Relaxed structures from a DFT study of Ir(EtCp)(cod) adsorbed on Ir(211) precovered with 7.7 CO per nm²

They can include metastable forms and reference structures, such as a clean host or a free molecule. Learned potentials proposed many of the starting structures, and made any amorphous part.

A slab (C29H21Ir121O14), relaxed in rev-vdW-DF2 with the first 60 atoms held:
185
Lattice="13.643 0 0 -2.7286 13.3674 0 0 0 30" pbc="T T F"
Ir 6.822 0 6
Ir -0.273 1.337 6
Ir 6.276 2.674 6
Ir -0.819 4.01 6
Ir 5.73 5.347 6
Ir -1.364 6.684 6
Ir 5.184 8.02 6
Ir -1.91 9.357 6
Ir 4.639 10.694 6
Ir -2.456 12.031 6
Ir 2.183 0.446 6.788
Ir 8.732 1.782 6.788
Ir 1.637 3.119 6.788
Ir 8.186 4.456 6.788
Ir 1.091 5.792 6.788
Ir 7.64 7.129 6.788
Ir 0.546 8.466 6.788
Ir 7.094 9.803 6.788
Ir 0 11.139 6.788
Ir 6.549 12.476 6.788
Ir 11.187 0.891 7.575
Ir 4.093 2.228 7.575
Ir 10.642 3.565 7.575
Ir 3.547 4.901 7.575
Ir 10.096 6.238 7.575
Ir 3.002 7.575 7.575
Ir 9.55 8.912 7.575
Ir 2.456 10.248 7.575
Ir 9.004 11.585 7.575
Ir 1.91 12.922 7.575
Ir 0 0 8.363
Ir 6.549 1.337 8.363
Ir -0.546 2.674 8.363
Ir 6.003 4.01 8.363
Ir -1.091 5.347 8.363
Ir 5.457 6.684 8.363
Ir -1.637 8.02 8.363
Ir 4.912 9.357 8.363
Ir -2.183 10.694 8.363
Ir 4.366 12.031 8.363
Ir 9.004 0.446 9.151
Ir 1.91 1.782 9.151
Ir 8.459 3.119 9.151
Ir 1.364 4.456 9.151
Ir 7.913 5.792 9.151
Ir 0.819 7.129 9.151
Ir 7.367 8.466 9.151
Ir 0.273 9.803 9.151
Ir 6.822 11.139 9.151
Ir -0.273 12.476 9.151
Ir 4.366 0.891 9.938
Ir 10.914 2.228 9.938
Ir 3.82 3.565 9.938
Ir 10.369 4.901 9.938
Ir 3.274 6.238 9.938
Ir 9.823 7.575 9.938
Ir 2.729 8.912 9.938
Ir 9.277 10.248 9.938
Ir 2.183 11.585 9.938
Ir 8.732 12.922 9.938
Ir 13.356 1.332 10.706
Ir 6.251 2.671 10.711
Ir 12.804 4.006 10.709
Ir 5.722 5.35 10.706
Ir 12.263 6.682 10.706
Ir 5.167 8.019 10.714
Ir 11.712 9.355 10.709
Ir 4.622 10.691 10.719
Ir 11.173 12.028 10.708
Ir 4.084 13.363 10.709
Ir 2.164 0.432 11.495
Ir 8.718 1.777 11.476
Ir 1.616 3.114 11.483
Ir 8.17 4.457 11.478
Ir 1.073 5.764 11.478
Ir 7.615 7.124 11.521
Ir 0.525 8.468 11.462
Ir 7.075 9.801 11.518
Ir -0.023 11.148 11.477
Ir 6.527 12.472 11.51
Ir 11.174 0.885 12.299
Ir 4.09 2.227 12.3
Ir 10.639 3.567 12.284
Ir 3.544 4.901 12.29
Ir 10.089 6.249 12.296
Ir 3.008 7.574 12.297
Ir 9.533 8.912 12.3
Ir 2.448 10.257 12.312
Ir 8.99 11.594 12.298
Ir 1.903 12.927 12.293
Ir 13.635 0.009 13.062
Ir 6.532 1.353 13.073
Ir 13.091 2.66 13.081
Ir 6 3.995 13.073
Ir 12.546 5.359 13.062
Ir 5.43 6.667 13.069
Ir -1.627 8.024 13.113
Ir 4.894 9.351 13.066
Ir 11.454 10.673 13.074
Ir 4.345 12.035 13.052
Ir 1.88 1.771 13.774
Ir 8.436 3.116 13.757
Ir 0.776 7.134 13.761
Ir 0.236 9.781 13.771
Ir 8.903 0.466 13.987
Ir 1.283 4.433 13.991
Ir 7.85 5.733 13.988
Ir 7.305 8.447 13.977
Ir 6.757 11.143 13.965
Ir -0.358 12.45 13.989
Ir 4.323 0.897 14.602
Ir 10.868 2.236 14.604
Ir 3.831 3.566 14.594
Ir 10.431 4.905 14.59
Ir 3.203 6.261 14.558
Ir 9.842 7.576 14.603
Ir 2.637 8.884 14.572
Ir 9.319 10.266 14.6
Ir 2.215 11.596 14.595
Ir 8.824 12.951 14.606
C 8.18 0.601 15.684
C 0.716 4.112 15.713
C 7.408 5.343 15.736
C 6.292 11.136 15.749
C 6.874 8.285 15.756
C -0.805 12.205 15.761
C 9.499 13.277 16.303
C 4.174 3.84 16.387
C 10.946 5.012 16.368
C 9.568 10.411 16.436
C 2.737 11.653 16.361
C 4.315 0.94 16.461
C 10.684 2.233 16.456
H -0.379 6.992 16.493
C 3.789 6.991 16.515
C 9.807 7.572 16.459
C 3.583 8.471 16.479
H 4.387 9.196 16.609
O 7.74 0.719 16.747
O 0.394 3.889 16.804
O 7.157 5.108 16.843
H 4.771 6.576 16.759
C 2.149 8.716 16.797
O 6.658 8.184 16.893
O 6.024 11.121 16.878
O -1.034 12.037 16.883
H 1.698 9.671 17.042
C 2.543 6.446 17.13
C 1.54 7.464 17.209
H -0.648 9.328 17.227
O 12.74 0.128 17.32
H 2.373 5.401 17.369
O 4.423 4.009 17.512
O 11.322 5.085 17.463
C 0.083 7.282 17.463
O 3.112 11.66 17.465
O 4.294 0.957 17.619
O 10.523 2.21 17.602
O 9.729 7.547 17.616
O 9.745 10.494 17.579
C -0.61 8.537 17.993
H -0.072 6.42 18.13
H -1.642 8.314 18.287
Ir 3.136 7.84 18.723
H -0.083 8.938 18.873
H 4.758 9.982 19.084
H 2.45 10.262 19.67
H 4.173 5.63 19.771
C 4.342 9.255 19.792
H 1.79 5.897 20.011
H 6.246 8.339 19.996
C 2.976 9.434 20.159
C 3.836 6.556 20.253
C 2.415 6.724 20.372
C 5.372 8.535 20.637
H 0.685 7.712 21.105
C 4.846 7.199 21.197
H 5.688 6.506 21.338
C 1.741 7.604 21.399
C 2.393 8.997 21.495
H 5.728 9.191 21.453
H 1.638 9.731 21.813
H 4.391 7.337 22.189
H 3.178 9.01 22.265
H 1.735 7.102 22.385

A slab (C29H21Ir121O14), relaxed in rev-vdW-DF2 with the first 60 atoms held:
185
Lattice="13.643 0 0 -2.7286 13.3674 0 0 0 30" pbc="T T F"
Ir 6.822 0 6
Ir -0.273 1.337 6
Ir 6.276 2.674 6
Ir -0.819 4.01 6
Ir 5.73 5.347 6
Ir -1.364 6.684 6
Ir 5.184 8.02 6
Ir -1.91 9.357 6
Ir 4.639 10.694 6
Ir -2.456 12.031 6
Ir 2.183 0.446 6.788
Ir 8.732 1.782 6.788
Ir 1.637 3.119 6.788
Ir 8.186 4.456 6.788
Ir 1.091 5.792 6.788
Ir 7.64 7.129 6.788
Ir 0.546 8.466 6.788
Ir 7.094 9.803 6.788
Ir 0 11.139 6.788
Ir 6.549 12.476 6.788
Ir 11.187 0.891 7.575
Ir 4.093 2.228 7.575
Ir 10.642 3.565 7.575
Ir 3.547 4.901 7.575
Ir 10.096 6.238 7.575
Ir 3.002 7.575 7.575
Ir 9.55 8.912 7.575
Ir 2.456 10.248 7.575
Ir 9.004 11.585 7.575
Ir 1.91 12.922 7.575
Ir 0 0 8.363
Ir 6.549 1.337 8.363
Ir -0.546 2.674 8.363
Ir 6.003 4.01 8.363
Ir -1.091 5.347 8.363
Ir 5.457 6.684 8.363
Ir -1.637 8.02 8.363
Ir 4.912 9.357 8.363
Ir -2.183 10.694 8.363
Ir 4.366 12.031 8.363
Ir 9.004 0.446 9.151
Ir 1.91 1.782 9.151
Ir 8.459 3.119 9.151
Ir 1.364 4.456 9.151
Ir 7.913 5.792 9.151
Ir 0.819 7.129 9.151
Ir 7.367 8.466 9.151
Ir 0.273 9.803 9.151
Ir 6.822 11.139 9.151
Ir -0.273 12.476 9.151
Ir 4.366 0.891 9.938
Ir 10.914 2.228 9.938
Ir 3.82 3.565 9.938
Ir 10.369 4.901 9.938
Ir 3.274 6.238 9.938
Ir 9.823 7.575 9.938
Ir 2.729 8.912 9.938
Ir 9.277 10.248 9.938
Ir 2.183 11.585 9.938
Ir 8.732 12.922 9.938
Ir 13.359 1.329 10.712
Ir 6.258 2.67 10.709
Ir 12.801 4.001 10.708
Ir 5.713 5.345 10.71
Ir 12.262 6.685 10.702
Ir 5.168 8.02 10.713
Ir 11.711 9.361 10.711
Ir 4.623 10.692 10.719
Ir 11.173 12.032 10.715
Ir 4.083 13.362 10.711
Ir 2.158 0.442 11.522
Ir 8.719 1.773 11.477
Ir 1.618 3.1 11.477
Ir 8.171 4.454 11.478
Ir 1.071 5.777 11.452
Ir 7.618 7.118 11.518
Ir 0.522 8.476 11.457
Ir 7.077 9.798 11.518
Ir -0.021 11.151 11.482
Ir 6.527 12.469 11.512
Ir 11.17 0.873 12.298
Ir 4.079 2.216 12.305
Ir 10.643 3.558 12.284
Ir 3.558 4.889 12.285
Ir 10.092 6.24 12.291
Ir 3.013 7.583 12.293
Ir 9.535 8.902 12.301
Ir 2.449 10.252 12.314
Ir 8.989 11.584 12.304
Ir 1.896 12.934 12.297
Ir 13.617 0.001 13.051
Ir 6.531 1.351 13.071
Ir 13.086 2.694 13.08
Ir 6.002 3.99 13.076
Ir -1.072 5.357 13.083
Ir 5.436 6.668 13.062
Ir -1.628 8.021 13.11
Ir 4.894 9.348 13.069
Ir 11.455 10.669 13.079
Ir 4.344 12.03 13.051
Ir 8.437 3.11 13.756
Ir 1.341 4.484 13.769
Ir 0.779 7.119 13.754
Ir 0.234 9.784 13.77
Ir 8.901 0.459 13.987
Ir 1.819 1.802 13.993
Ir 7.859 5.725 13.983
Ir 7.304 8.436 13.981
Ir 6.756 11.132 13.972
Ir -0.349 12.434 13.986
Ir 3.175 6.244 14.542
Ir 4.362 0.897 14.605
Ir 10.868 2.226 14.606
Ir 3.819 3.587 14.594
Ir 10.466 4.905 14.587
Ir 9.844 7.563 14.604
Ir 2.631 8.878 14.578
Ir 9.316 10.253 14.601
Ir 2.217 11.594 14.596
Ir 8.793 12.938 14.607
C 8.191 0.573 15.69
C 1.212 1.929 15.734
C 7.398 5.289 15.72
C 6.848 8.218 15.748
C -0.838 12.206 15.75
C 6.284 11.083 15.753
C 11.222 4.892 16.277
C 4.076 3.831 16.407
C 9.574 10.246 16.44
C 2.764 11.631 16.355
C 9.276 13.085 16.394
C 4.447 0.952 16.461
C 10.671 2.198 16.456
H -0.535 7.16 16.485
C 9.869 7.394 16.453
C 3.518 8.384 16.526
C 3.629 6.893 16.559
H 4.364 9.06 16.643
O 7.761 0.675 16.759
O 0.865 2.039 16.832
O 7.12 5.018 16.811
H 4.58 6.431 16.845
C 2.1 8.723 16.789
O 6.607 8.074 16.875
O 6.02 11.041 16.881
O -1.114 12.082 16.867
H 1.71 9.7 17.047
C 2.332 6.431 17.15
H -0.639 9.527 17.147
C 1.406 7.515 17.197
O 11.773 4.89 17.298
H 2.069 5.391 17.335
C -0.06 7.446 17.448
O 4.256 3.997 17.545
O 3.155 11.628 17.453
O 9.636 13.19 17.49
O 4.488 0.974 17.619
O 10.498 2.179 17.6
O 9.843 7.276 17.608
O 9.749 10.248 17.587
C -0.663 8.76 17.937
H -0.277 6.617 18.138
H -1.711 8.625 18.23
Ir 3.016 7.763 18.748
H -0.113 9.152 18.808
H 5.022 9.552 19.109
H 2.8 10.292 19.642
C 4.456 8.939 19.822
H 3.559 5.413 19.858
H 1.278 6.167 20.04
H 6.138 7.671 20.083
C 3.15 9.394 20.16
C 3.411 6.402 20.309
C 2.052 6.858 20.398
C 5.305 8.043 20.699
H 0.547 8.19 21.085
C 4.516 6.844 21.262
H 5.202 6.001 21.423
C 1.553 7.873 21.401
H 5.765 8.63 21.517
C 2.474 9.106 21.492
H 1.882 9.983 21.789
H 4.084 7.08 22.247
H 3.235 8.969 22.273
H 1.429 7.399 22.393

A slab (C29H21Ir121O14), relaxed in rev-vdW-DF2 with the first 60 atoms held:
185
Lattice="13.643 0 0 -2.7286 13.3674 0 0 0 30" pbc="T T F"
Ir 6.822 0 6
Ir -0.273 1.337 6
Ir 6.276 2.674 6
Ir -0.819 4.01 6
Ir 5.73 5.347 6
Ir -1.364 6.684 6
Ir 5.184 8.02 6
Ir -1.91 9.357 6
Ir 4.639 10.694 6
Ir -2.456 12.031 6
Ir 2.183 0.446 6.788
Ir 8.732 1.782 6.788
Ir 1.637 3.119 6.788
Ir 8.186 4.456 6.788
Ir 1.091 5.792 6.788
Ir 7.64 7.129 6.788
Ir 0.546 8.466 6.788
Ir 7.094 9.803 6.788
Ir 0 11.139 6.788
Ir 6.549 12.476 6.788
Ir 11.187 0.891 7.575
Ir 4.093 2.228 7.575
Ir 10.642 3.565 7.575
Ir 3.547 4.901 7.575
Ir 10.096 6.238 7.575
Ir 3.002 7.575 7.575
Ir 9.55 8.912 7.575
Ir 2.456 10.248 7.575
Ir 9.004 11.585 7.575
Ir 1.91 12.922 7.575
Ir 0 0 8.363
Ir 6.549 1.337 8.363
Ir -0.546 2.674 8.363
Ir 6.003 4.01 8.363
Ir -1.091 5.347 8.363
Ir 5.457 6.684 8.363
Ir -1.637 8.02 8.363
Ir 4.912 9.357 8.363
Ir -2.183 10.694 8.363
Ir 4.366 12.031 8.363
Ir 9.004 0.446 9.151
Ir 1.91 1.782 9.151
Ir 8.459 3.119 9.151
Ir 1.364 4.456 9.151
Ir 7.913 5.792 9.151
Ir 0.819 7.129 9.151
Ir 7.367 8.466 9.151
Ir 0.273 9.803 9.151
Ir 6.822 11.139 9.151
Ir -0.273 12.476 9.151
Ir 4.366 0.891 9.938
Ir 10.914 2.228 9.938
Ir 3.82 3.565 9.938
Ir 10.369 4.901 9.938
Ir 3.274 6.238 9.938
Ir 9.823 7.575 9.938
Ir 2.729 8.912 9.938
Ir 9.277 10.248 9.938
Ir 2.183 11.585 9.938
Ir 8.732 12.922 9.938
Ir 13.359 1.329 10.712
Ir 6.258 2.67 10.709
Ir 12.801 4.001 10.708
Ir 5.713 5.345 10.709
Ir 12.262 6.685 10.702
Ir 5.168 8.02 10.713
Ir 11.711 9.361 10.711
Ir 4.623 10.692 10.719
Ir 11.173 12.032 10.715
Ir 4.083 13.362 10.711
Ir 2.158 0.442 11.522
Ir 8.719 1.773 11.477
Ir 1.618 3.1 11.477
Ir 8.171 4.454 11.478
Ir 1.071 5.777 11.452
Ir 7.618 7.118 11.518
Ir 0.522 8.476 11.456
Ir 7.076 9.798 11.518
Ir -0.021 11.151 11.481
Ir 6.527 12.469 11.512
Ir 11.17 0.873 12.298
Ir 4.08 2.216 12.304
Ir 10.643 3.558 12.284
Ir 3.558 4.889 12.285
Ir 10.092 6.24 12.291
Ir 3.012 7.582 12.293
Ir 9.535 8.902 12.301
Ir 2.449 10.252 12.314
Ir 8.989 11.585 12.304
Ir 1.896 12.934 12.297
Ir 13.617 0.001 13.051
Ir 6.531 1.351 13.071
Ir 13.086 2.693 13.08
Ir 6.002 3.99 13.075
Ir -1.072 5.357 13.084
Ir 5.436 6.668 13.062
Ir -1.628 8.02 13.11
Ir 4.894 9.348 13.069
Ir 11.455 10.669 13.079
Ir 4.344 12.03 13.051
Ir 8.437 3.11 13.757
Ir 1.341 4.484 13.769
Ir 0.779 7.119 13.753
Ir 0.234 9.784 13.77
Ir 8.901 0.459 13.987
Ir 1.819 1.801 13.993
Ir 7.858 5.725 13.983
Ir 7.304 8.436 13.981
Ir 6.756 11.132 13.972
Ir -0.349 12.433 13.986
Ir 3.175 6.244 14.543
Ir 4.362 0.896 14.605
Ir 10.868 2.226 14.606
Ir 3.82 3.587 14.594
Ir 10.464 4.904 14.587
Ir 9.843 7.563 14.604
Ir 2.631 8.877 14.577
Ir 9.316 10.253 14.601
Ir 2.217 11.594 14.596
Ir 8.794 12.938 14.606
C 8.191 0.574 15.69
C 1.213 1.929 15.735
C 7.398 5.291 15.72
C 6.85 8.221 15.749
C 6.284 11.085 15.753
C -0.835 12.203 15.751
C 11.21 4.894 16.281
C 4.084 3.831 16.405
C 9.578 10.247 16.439
C 2.761 11.628 16.356
C 9.277 13.085 16.394
C 4.447 0.951 16.461
C 10.672 2.196 16.455
H -0.52 7.128 16.473
C 9.86 7.394 16.453
C 3.522 8.388 16.521
C 3.642 6.897 16.555
H 4.364 9.068 16.643
O 7.76 0.675 16.758
O 0.865 2.039 16.833
O 7.121 5.021 16.812
H 4.595 6.44 16.839
C 2.102 8.718 16.787
O 6.61 8.079 16.877
O 6.02 11.045 16.881
O -1.109 12.075 16.868
H 1.707 9.694 17.043
C 2.348 6.428 17.146
H -0.652 9.497 17.111
C 1.414 7.506 17.194
O 11.754 4.893 17.307
H 2.091 5.387 17.332
C -0.052 7.426 17.436
O 4.27 3.997 17.543
O 3.149 11.623 17.455
O 9.638 13.19 17.49
O 4.487 0.972 17.619
O 10.499 2.176 17.599
O 9.825 7.276 17.607
O 9.756 10.249 17.585
C -0.669 8.741 17.91
H -0.267 6.602 18.133
H -1.715 8.598 18.203
Ir 3.016 7.768 18.745
H -0.125 9.148 18.777
H 4.963 9.621 19.112
H 2.718 10.288 19.642
C 4.416 8.988 19.822
H 3.636 5.436 19.851
H 1.33 6.113 20.031
H 6.138 7.774 20.084
C 3.095 9.399 20.159
C 3.453 6.417 20.305
C 2.08 6.827 20.392
C 5.293 8.119 20.7
H 0.53 8.108 21.077
C 4.541 6.895 21.261
H 5.254 6.074 21.424
C 1.546 7.825 21.394
H 5.733 8.719 21.518
C 2.425 9.088 21.488
H 1.803 9.945 21.784
H 4.099 7.118 22.244
H 3.188 8.977 22.272
H 1.435 7.347 22.385

A slab (C29H21Ir121O14), relaxed in rev-vdW-DF2 with the first 60 atoms held:
185
Lattice="13.643 0 0 -2.7286 13.3674 0 0 0 30" pbc="T T F"
Ir 6.822 0 6
Ir -0.273 1.337 6
Ir 6.276 2.674 6
Ir -0.819 4.01 6
Ir 5.73 5.347 6
Ir -1.364 6.684 6
Ir 5.184 8.02 6
Ir -1.91 9.357 6
Ir 4.639 10.694 6
Ir -2.456 12.031 6
Ir 2.183 0.446 6.788
Ir 8.732 1.782 6.788
Ir 1.637 3.119 6.788
Ir 8.186 4.456 6.788
Ir 1.091 5.792 6.788
Ir 7.64 7.129 6.788
Ir 0.546 8.466 6.788
Ir 7.094 9.803 6.788
Ir 0 11.139 6.788
Ir 6.549 12.476 6.788
Ir 11.187 0.891 7.575
Ir 4.093 2.228 7.575
Ir 10.642 3.565 7.575
Ir 3.547 4.901 7.575
Ir 10.096 6.238 7.575
Ir 3.002 7.575 7.575
Ir 9.55 8.912 7.575
Ir 2.456 10.248 7.575
Ir 9.004 11.585 7.575
Ir 1.91 12.922 7.575
Ir 0 0 8.363
Ir 6.549 1.337 8.363
Ir -0.546 2.674 8.363
Ir 6.003 4.01 8.363
Ir -1.091 5.347 8.363
Ir 5.457 6.684 8.363
Ir -1.637 8.02 8.363
Ir 4.912 9.357 8.363
Ir -2.183 10.694 8.363
Ir 4.366 12.031 8.363
Ir 9.004 0.446 9.151
Ir 1.91 1.782 9.151
Ir 8.459 3.119 9.151
Ir 1.364 4.456 9.151
Ir 7.913 5.792 9.151
Ir 0.819 7.129 9.151
Ir 7.367 8.466 9.151
Ir 0.273 9.803 9.151
Ir 6.822 11.139 9.151
Ir -0.273 12.476 9.151
Ir 4.366 0.891 9.938
Ir 10.914 2.228 9.938
Ir 3.82 3.565 9.938
Ir 10.369 4.901 9.938
Ir 3.274 6.238 9.938
Ir 9.823 7.575 9.938
Ir 2.729 8.912 9.938
Ir 9.277 10.248 9.938
Ir 2.183 11.585 9.938
Ir 8.732 12.922 9.938
Ir 6.809 0.008 10.713
Ir 13.362 1.338 10.716
Ir 6.266 2.673 10.718
Ir 12.809 4.002 10.716
Ir 5.722 5.335 10.707
Ir 12.263 6.678 10.705
Ir 5.16 8.011 10.701
Ir 11.71 9.354 10.71
Ir 4.615 10.697 10.705
Ir 11.168 12.034 10.716
Ir 2.163 0.438 11.522
Ir 8.714 1.776 11.523
Ir 1.616 3.113 11.515
Ir 8.166 4.457 11.523
Ir 1.074 5.771 11.472
Ir 7.617 7.111 11.476
Ir 0.525 8.471 11.461
Ir 7.079 9.797 11.457
Ir -0.021 11.15 11.473
Ir 6.527 12.486 11.477
Ir 11.18 0.89 12.305
Ir 4.078 2.227 12.307
Ir 10.619 3.561 12.305
Ir 3.54 4.888 12.288
Ir 10.093 6.236 12.301
Ir 3.007 7.577 12.288
Ir 9.552 8.906 12.284
Ir 2.457 10.259 12.302
Ir 9.006 11.592 12.289
Ir 1.89 12.937 12.291
Ir 6.528 1.325 13.065
Ir 13.075 2.677 13.058
Ir 5.979 4.014 13.056
Ir 12.538 5.367 13.067
Ir 5.44 6.698 13.085
Ir -1.619 8.027 13.103
Ir 4.919 9.359 13.095
Ir 11.446 10.67 13.081
Ir 4.367 12.015 13.069
Ir 10.897 13.352 13.053
Ir 0.784 7.148 13.764
Ir 7.314 8.473 13.751
Ir 0.25 9.777 13.768
Ir 6.777 11.112 13.751
Ir 8.945 0.393 13.984
Ir 1.839 1.762 13.972
Ir 8.388 3.104 13.978
Ir 1.281 4.475 13.983
Ir 7.838 5.816 13.989
Ir -0.337 12.414 13.988
Ir 3.222 6.267 14.541
Ir 4.378 0.892 14.609
Ir 10.941 2.23 14.606
Ir 3.861 3.584 14.606
Ir 10.394 4.91 14.602
Ir 9.876 7.604 14.585
Ir 2.673 8.892 14.562
Ir 9.124 10.217 14.639
Ir 2.243 11.599 14.588
Ir 8.788 12.913 14.597
C 1.311 1.611 15.737
C 7.803 2.978 15.727
C 0.593 4.478 15.691
C -0.794 12.004 15.73
C 8.602 0.073 15.772
C 7.382 5.988 15.764
C 2.881 11.668 16.314
C 4.295 3.87 16.373
C 10.585 5.04 16.445
C 3.944 7.009 16.436
C 10.309 7.911 16.361
C 3.768 8.492 16.386
H 4.607 9.193 16.401
C 8.51 10.102 16.383
C 9.312 12.834 16.379
C 4.493 0.959 16.462
C 11.172 2.221 16.45
H 4.936 6.585 16.608
O 7.463 2.903 16.83
O 0.168 4.464 16.77
O -1.05 11.74 16.829
O 1.016 1.518 16.852
O 7.127 6.11 16.891
H -0.263 7.284 16.923
C 2.382 8.773 16.852
O 5.715 13.256 16.904
H 1.973 9.74 17.117
C 2.75 6.501 17.18
C 1.789 7.546 17.347
H 2.577 5.462 17.442
O 8.048 10.011 17.443
O 3.348 11.678 17.382
O 4.628 4.062 17.474
O 10.62 8.105 17.462
O 9.68 12.789 17.477
O 4.561 0.987 17.619
O 11.33 2.222 17.598
O 10.72 5.125 17.594
C 0.376 7.431 17.818
H -0.188 9.544 17.954
H 0.267 6.513 18.415
C -0.104 8.657 18.598
Ir 3.562 7.899 18.673
H 5.251 10.02 18.805
H -1.096 8.473 19.025
H 0.594 8.891 19.416
H 6.825 8.36 19.522
H 4.702 5.68 19.584
C 4.921 9.299 19.563
H 3.044 10.334 19.687
H 2.374 5.983 20.145
C 4.443 6.61 20.105
C 3.617 9.5 20.106
C 6.044 8.568 20.269
C 3.056 6.801 20.413
H 6.423 6.539 20.933
C 5.578 7.242 20.901
H 6.513 9.225 21.026
H 1.461 7.802 21.396
C 2.548 7.69 21.525
C 3.215 9.081 21.513
H 5.262 7.391 21.945
H 2.515 9.824 21.921
H 4.097 9.097 22.17
H 2.692 7.193 22.503

A slab (C29H21Ir121O14), relaxed in rev-vdW-DF2 with the first 60 atoms held:
185
Lattice="13.643 0 0 -2.7286 13.3674 0 0 0 30" pbc="T T F"
Ir 6.822 0 6
Ir -0.273 1.337 6
Ir 6.276 2.674 6
Ir -0.819 4.01 6
Ir 5.73 5.347 6
Ir -1.364 6.684 6
Ir 5.184 8.02 6
Ir -1.91 9.357 6
Ir 4.639 10.694 6
Ir -2.456 12.031 6
Ir 2.183 0.446 6.788
Ir 8.732 1.782 6.788
Ir 1.637 3.119 6.788
Ir 8.186 4.456 6.788
Ir 1.091 5.792 6.788
Ir 7.64 7.129 6.788
Ir 0.546 8.466 6.788
Ir 7.094 9.803 6.788
Ir 0 11.139 6.788
Ir 6.549 12.476 6.788
Ir 11.187 0.891 7.575
Ir 4.093 2.228 7.575
Ir 10.642 3.565 7.575
Ir 3.547 4.901 7.575
Ir 10.096 6.238 7.575
Ir 3.002 7.575 7.575
Ir 9.55 8.912 7.575
Ir 2.456 10.248 7.575
Ir 9.004 11.585 7.575
Ir 1.91 12.922 7.575
Ir 0 0 8.363
Ir 6.549 1.337 8.363
Ir -0.546 2.674 8.363
Ir 6.003 4.01 8.363
Ir -1.091 5.347 8.363
Ir 5.457 6.684 8.363
Ir -1.637 8.02 8.363
Ir 4.912 9.357 8.363
Ir -2.183 10.694 8.363
Ir 4.366 12.031 8.363
Ir 9.004 0.446 9.151
Ir 1.91 1.782 9.151
Ir 8.459 3.119 9.151
Ir 1.364 4.456 9.151
Ir 7.913 5.792 9.151
Ir 0.819 7.129 9.151
Ir 7.367 8.466 9.151
Ir 0.273 9.803 9.151
Ir 6.822 11.139 9.151
Ir -0.273 12.476 9.151
Ir 4.366 0.891 9.938
Ir 10.914 2.228 9.938
Ir 3.82 3.565 9.938
Ir 10.369 4.901 9.938
Ir 3.274 6.238 9.938
Ir 9.823 7.575 9.938
Ir 2.729 8.912 9.938
Ir 9.277 10.248 9.938
Ir 2.183 11.585 9.938
Ir 8.732 12.922 9.938
Ir 13.346 1.335 10.707
Ir 6.25 2.672 10.714
Ir 12.8 4.011 10.715
Ir 5.716 5.346 10.713
Ir 12.266 6.683 10.713
Ir 5.159 8.016 10.716
Ir 11.71 9.35 10.714
Ir 4.625 10.69 10.71
Ir 11.172 12.025 10.702
Ir 4.07 13.361 10.711
Ir 2.164 0.444 11.469
Ir 8.714 1.778 11.471
Ir 1.615 3.13 11.48
Ir 8.164 4.462 11.484
Ir 1.074 5.783 11.494
Ir 7.623 7.12 11.491
Ir 0.527 8.469 11.494
Ir 7.075 9.802 11.489
Ir -0.019 11.121 11.479
Ir 6.532 12.459 11.486
Ir 11.194 0.887 12.29
Ir 4.099 2.234 12.296
Ir 10.638 3.575 12.297
Ir 3.539 4.902 12.301
Ir 10.089 6.237 12.305
Ir 3.001 7.581 12.307
Ir 9.544 8.907 12.296
Ir 2.444 10.25 12.296
Ir 8.997 11.588 12.294
Ir 1.916 12.921 12.291
Ir 0.015 0.005 13.084
Ir 6.552 1.338 13.11
Ir 13.089 2.664 13.077
Ir 5.999 3.988 13.081
Ir 12.543 5.355 13.08
Ir 5.446 6.693 13.077
Ir 11.999 8.01 13.086
Ir 4.908 9.345 13.084
Ir 11.451 10.702 13.073
Ir 4.363 12.047 13.073
Ir 8.968 0.446 13.775
Ir 1.872 1.764 13.763
Ir 8.422 3.093 13.779
Ir 0.788 7.125 13.782
Ir 7.341 8.462 13.776
Ir -0.321 12.479 13.761
Ir 1.278 4.443 13.997
Ir 7.825 5.771 13.993
Ir 0.182 9.792 13.993
Ir 6.746 11.131 13.985
Ir 4.224 0.862 14.633
Ir 10.81 2.204 14.615
Ir 3.815 3.555 14.591
Ir 10.384 4.89 14.595
Ir 3.271 6.247 14.597
Ir 9.78 7.577 14.604
Ir 2.692 8.905 14.607
Ir 9.275 10.246 14.591
Ir 2.228 11.604 14.588
Ir 8.809 12.949 14.597
C 7.22 5.691 15.731
C -0.416 9.727 15.74
C 6.228 10.857 15.735
C 0.762 4.269 15.761
C 9.743 13.272 16.167
C 2.841 11.942 16.3
C 3.716 0.704 16.408
C 4.085 3.538 16.428
C 10.846 4.944 16.395
C 3.59 6.36 16.426
C 9.536 10.409 16.424
C 10.636 2.083 16.453
H 7.565 2.778 16.466
C 9.737 7.571 16.463
C 2.691 9.074 16.459
O 6.862 5.67 16.831
O -0.775 9.684 16.837
O 5.93 10.632 16.83
O 0.474 4.156 16.875
O 13.14 0.134 17.087
H 6.262 1.798 17.155
H 7.953 1.286 17.349
C 7.285 2.158 17.336
O 3.294 12.175 17.344
O 3.356 0.58 17.503
O 11.183 4.979 17.503
O 10.517 1.997 17.604
O 4.274 3.528 17.573
O 3.833 6.441 17.555
O 9.677 7.556 17.62
O 2.68 9.173 17.613
O 9.737 10.508 17.561
H 7.978 12.478 18.344
H 5.666 12.799 18.332
H 6.741 3.858 18.547
C 7.39 2.967 18.626
H 8.416 3.35 18.757
H 5.557 0.641 19.14
C 6.063 12.474 19.299
C 7.575 12.316 19.354
H 7.834 11.279 19.616
H 4.163 11.542 19.686
H 11.268 0.847 19.759
C 6.981 2.234 19.863
C 6.066 1.126 19.969
C 5.152 11.737 20.112
C 8.235 13.32 20.321
H 5.895 9.814 20.741
H 9.163 12.893 20.749
Ir 7.982 0.415 20.792
C 7.392 2.554 21.204
C 5.571 10.77 21.195
C 10.034 0.396 21.432
C 5.86 0.828 21.365
H 8.109 3.328 21.468
H 7.668 11.085 21.72
H 5.191 0.072 21.766
H 4.68 10.537 21.8
H 10.287 1.367 21.875
C 6.692 1.712 22.123
C 6.671 11.345 22.107
C 6.562 12.859 22.249
H 6.599 10.883 23.102
H 6.787 1.73 23.206
H 6.28 13.213 23.246
